Calculated properties

Formula; Symmetry; System; Functional; Result; measured
Hf32Ga16O; I-42m, #121; spin polarization neglected; r2SCAN; "ρ 11.99 g/cc; E_coh 5.70 eV/atom; density of states at the Fermi level 0.81 per eV per atom"; -
ReOs3Ir3; P63/m, #176; -; r2SCAN; "ρ 22.37 g/cc; signed distance to the hull of all other phases (positive above) 11 meV per atom; E_coh 7.71 eV/atom; density of states at the Fermi level 0.70 per eV per atom"; -
KSm2AsS2; P-3m1, #164; -; r²SCAN+rVV10; "ρ 4.99 g/cc; signed distance to the hull of all other phases (positive above) 10 meV per atom"; -
NiSe; F-43m; -; r2SCAN; "ρ 6.20 g/cc; E_coh 3.81 eV/atom; density of states at the Fermi level 0.968 per eV per atom"; NiSe (phase not stated): density 7.36 g/cm³, cohesive energy 728 kJ/mol (heats of formation)
Eu2Mo3O12; C2/c; -; r²SCAN+U; "ρ 5.52 g/cc; signed distance to the hull of all other phases (positive above) -23 meV per atom"; -
PaON; Pnma, #62; -; optB86b-vdW; "ρ 11.00 g/cc; signed distance to the hull of all other phases (positive above) -139 meV per atom"; -
TmAlO3; Pnma, #62; -; HSE06; "ρ 8.19 g/cc; signed distance to the hull of all other phases (positive above) 8 meV per atom"; -
TiFe24Zn7; Cm, #8; -; r2SCAN; "ρ 7.77 g/cc; signed distance to the hull of all other phases (positive above) 38 meV per atom; E_coh 3.96 eV/atom; density of states at the Fermi level 0.62 per eV per atom"; -
dicalcium stannate; Pnma, #62; -; r2SCAN; "ρ 4.01 g/cc; E_coh 5.29 eV/atom"; -
MgZr2N3; Pnma; -; r2SCAN; "ρ 5.95 g/cc; signed distance to the hull of all other phases (positive above) 5 meV per atom; E_coh 6.32 eV/atom; density of states at the Fermi level 0.16 per eV per atom"; -
SrHfSb2; R-3m; -; r2SCAN; "ρ 7.03 g/cc; signed distance to the hull of all other phases (positive above) -31 meV per atom; E_coh 4.24 eV/atom; density of states at the Fermi level 0.16 per eV per atom"; -
TaPdAg; P4/nmm, #129; -; r2SCAN; "ρ 13.10 g/cc; signed distance to the hull of all other phases (positive above) 59 meV per atom; E_coh 5.17 eV/atom; density of states at the Fermi level 0.43 per eV per atom"; -
InTa7Mo2N10; P-6m2, #187; -; r²SCAN+rVV10; "ρ 12.89 g/cc; signed distance to the hull of all other phases (positive above) 25 meV per atom; E_coh 7.20 eV/atom; density of states at the Fermi level 0.06 per eV per atom"; -
Zr7Nb2N9; Fm-3m, #225; -; r2SCAN; "ρ 7.46 g/cc; signed distance to the hull of all other phases (positive above) 60 meV per atom; E_coh 7.08 eV/atom; density of states at the Fermi level 0.37 per eV per atom"; -
Mg3Cu2; P42/mnm, #136; -; r2SCAN; "ρ 3.94 g/cc; signed distance to the hull of all other phases (positive above) 19 meV per atom; E_coh 2.67 eV/atom; density of states at the Fermi level 0.26 per eV per atom"; -
NiReAsO7; P-3, #147; -; r²SCAN+U+rVV10; "ρ 6.01 g/cc; signed distance to the hull of all other phases (positive above) 21 meV per atom"; -
perovskite RbUO3; -; -; r2SCAN; "ρ 7.59 g/cc; signed distance to the hull of all other phases (positive above) -62 meV per atom; E_coh 6.13 eV/atom"; -
GeSbTe; P3m1, #156; -; r²SCAN+rVV10; "ρ 6.20 g/cc; signed distance to the hull of all other phases (positive above) 50 meV per atom; E_coh 3.13 eV/atom"; -
Ga7P7H3Cl3; C2/m, #12; -; r²SCAN+rVV10; "ρ 3.39 g/cc; signed distance to the hull of all other phases (positive above) 27 meV per atom; E_coh 3.44 eV/atom"; -
Pt2MoP7F24; R3m, #160; -; r²SCAN+rVV10; "ρ 3.74 g/cc; signed distance to the hull of all other phases (positive above) 97 meV per atom; E_coh 4.27 eV/atom"; -
Y2V2Si3O12; I-42d, #122; -; r²SCAN+U+rVV10; "ρ 4.30 g/cc; signed distance to the hull of all other phases (positive above) 25 meV per atom"; -
ScAl3C3; P63/mmc, #194; -; r²SCAN+rVV10; "ρ 3.33 g/cc; signed distance to the hull of all other phases (positive above) -84 meV per atom; E_coh 6.02 eV/atom"; -
MgScO(BO3); Pnma; -; r2SCAN; "ρ 3.36 g/cc; signed distance to the hull of all other phases (positive above) -10 meV per atom; E_coh 6.53 eV/atom"; density 3.325 g/cm³ (warwickite, X-ray diffraction)
AgCdZnTe3; C2/m, #12; -; r²SCAN+rVV10; "ρ 6.18 g/cc; signed distance to the hull of all other phases (positive above) 101 meV per atom; E_coh 2.55 eV/atom; density of states at the Fermi level 0.35 per eV per atom"; -
Cu2Zn2VW3O16; P2, #3; -; r2SCAN; "ρ 7.36 g/cc; E_coh 5.44 eV/atom; density of states at the Fermi level 0.222 per eV per atom"; -
CdSc8In22TcS48; R3, #146; -; r2SCAN; "ρ 4.39 g/cc; signed distance to the hull of all other phases (positive above) 58 meV per atom; E_coh 4.00 eV/atom"; -
Cs2CaH4; I4/mmm; -; r²SCAN+rVV10; "ρ 3.23 g/cc; signed distance to the hull of all other phases (positive above) -3 meV per atom; E_coh 2.35 eV/atom"; -
Ru3O3F8; P4/mcc; -; r2SCAN; "ρ 3.96 g/cc; signed distance to the hull of all other phases (positive above) 70 meV per atom; E_coh 4.08 eV/atom"; -
WGe2; Pnma; -; r2SCAN; "ρ 11.57 g/cc; signed distance to the hull of all other phases (positive above) 71 meV per atom; E_coh 5.17 eV/atom; density of states at the Fermi level 0.11 per eV per atom"; WGe2 (MoSi2 type, I4/mmm): density 12.1 g/cm³ (X-ray density, Ge-rich limit of homogeneity range, X-ray powder diffraction)
Zn2(NH2)F3; Cmcm, #63; -; r2SCAN; "ρ 3.35 g/cc; signed distance to the hull of all other phases (positive above) 64 meV per atom; E_coh 3.45 eV/atom"; -
Zr2Ge2SbTe; P4/nmm, #129; -; r2SCAN; "ρ 7.43 g/cc; E_coh 4.74 eV/atom; density of states at the Fermi level 0.288 per eV per atom"; -
SrNi2P4; I4/mmm, #139; -; r2SCAN; "ρ 4.62 g/cc; signed distance to the hull of all other phases (positive above) -26 meV per atom; E_coh 4.25 eV/atom; density of states at the Fermi level 0.30 per eV per atom"; -